First-principles data

trigonal As2Ge2Te5 in P-3m1, #164, neutral germanium-on-arsenic antisite, periodic cell with 36 atoms by rev-vdW-DF2 → average outward movement of the atoms coordinating the defect site 0.033 Å, largest displacement magnitude among host-lattice atoms 0.133 Å